Within r2SCAN+rVV10, a (001)-oriented BaTiO3/BaZrO3 perovskite superlattice (1:1 cation layers per repeat, no external stress) (remark: not checked against measurements) is found to have an energy with respect to 0.5 BaTiO3 + 0.5 BaZrO3 in their perovskite phases of 26.6 meV per formula unit.